{"formula": "Y2CI2", "sg": "No. 164", "case": "V_I[0] center, vs. pure elements, 45 atoms/cell", "xc": "rVV10", "defect formation enthalpy ΔH_f [eV]": 2.67}